Simulation summary

Compound & Space group & System & Method & Remark & Photon energy at which the absorption coefficient reaches 1 μm⁻¹ [eV] \\
\hline
P2O5 & Fdd2 & - & r2SCAN with independent particles and HSE06's gap, where absorption reaches 1 per μm & 0.38 eV above the gap & 8.00 \\
Sc2O3 & R-3c & - & r2SCAN with independent particles and HSE06's gap, where absorption reaches 1 per μm & by direct transitions alone, 0.15 eV above the indirect gap & 6.18 \\
francisite-type YCu3O2(SeO3)2Cl & - & - & r2SCAN+U with independent particles and r2SCAN+U's gap, where absorption reaches 1 per μm & by direct transitions alone, 0.51 eV above the indirect gap & 2.29 \\
Ca5Ga2As6 & Pbam & gap: HSE06, wavelength: 1100, thickness: 500 & r2SCAN with independent particles and HSE06's gap, where absorption reaches 1 per μm & 0.62 eV above the gap & 1.33 \\